{"compound": "magnesia (MgO)", "system": "pair made of magnesium-site scandium and magnesium-site gallium, charge +1, spin 1/2, about C2v symmetry, nucleus: Mg with 6 O at 2.02 to 2.15 Å, 4.38 Å from the atom with the most spin, mean of 2 alike", "method": "DFT-HSE06", "remark": "this charge is never the stable one", "quadrupole coupling eQVzz/h of ²⁵Mg [MHz]": -5.63, "field-gradient asymmetry η": 0.22, "net spin on the atom (in its Voronoi cell) [electrons]": 0.009, "net s spin on the atom (in its PAW sphere) [electrons]": 0.003, "net p spin on the atom (in its PAW sphere) [electrons]": 0.002, "net d spin on the atom (in its PAW sphere) [electrons]": 0.001}